DFT results

crystal & space group & system & method & remark & work function [eV] \\
\hline
ScIrO₄ & P2₁/c, monoclinic & (010) slab, 7.6 Å thin film & MS-PBEl & - & 5.87 \\
Pd₂AgGa & - & (110)-oriented film, ~8 Å thick, outermost Ag replaced by Cd & BEEF-vdW & - & 4.58 \\
LaRuIrB₂ & I-4m2, tetragonal & (100) slab, 5.9 Å thin film & r2SCAN+SOC & - & 4.07 \\
LaAuGaAl₂ & Imm2, orthorhombic & (100) slab, 4.3 Å thin film & HSE03 & - & 4.15 \\
Ti4Ta4W3 & C2/m & (110) surface, 8.9 Å film & r2SCAN meta-GGA & - & 4.35 \\
HfAuN & - & (010) film, about 10 Å thick (on the ordered crystal's own axes), with Ag for the outermost Au & optB88-vdW & doubtful & 3.86 \\
La₂RuPd & Fm-3m, cubic & (110) slab, 5.0 Å thin film & r2SCAN meta-GGA & - & 2.63 \\
SrNi₄In₂ & I4/mcm, tetragonal & (101) slab, 8.3 Å thin film & HSE06 hybrid DFT & - & 3.35 \\
AuAg6Zn2 & - & (110) film, about 11 Å thick (on the ordered crystal's own axes), with In for the outermost Ag & HISS & doubtful: the cells may differ in a second way, such as a distortion that only some of them made, so their differences needn't come from the stated change & 4.31 \\
SnMoSe₄ & Cm, monoclinic & nanosheet, 2-layer & rVV10 & - & 5.47 \\
Ti₂Cr₂CN₃ & R-3m, rhombohedral & (11-20) slab, 5.9 Å thin film & TASK & doubtful & 3.49 \\
TiRhPtZn & I-4m2, tetragonal & (100) slab, 4.0 Å thin film & r2SCAN+SOC & - & 4.70 \\
BaIrRhB2 & I-4m2 & (100) surface, 5.8 Å film & r2SCAN+SOC & - & 3.75 \\
CeN & Fm-3m & (110) surface, 3.5 Å film & DFT (PBEsol) & - & 2.34 \\
Mo3IrPt2 & P2/m & (001) surface, 13.3 Å film & HSE06 hybrid DFT & - & 5.11 \\
MgPtPdAl & F-43m, cubic & (110) slab, 4.4 Å thin film & HSE06 hybrid DFT & - & 4.20 \\